compound & case & functional & remark & (0/-1) charge transition level above the VBM of amorphous InGa$_{3}$Zn$_{2}$O$_{8}$ [eV] \\
\hline
hydrogen interstitial close to the amorphous HfO$_{2}$/amorphous InGa$_{3}$Zn$_{2}$O$_{8}$ interface & 0.2 Å from interface 1 in a-InGa$_{3}$Zn$_{2}$O$_{8}$, bonded to 1 O for q = +1 and to 1 Hf + 1 Zn for q = -1 & HISS & one site in one model; a metastable level in HSE06; the same calculation in HSE06 missed its lab check & 2.79 \\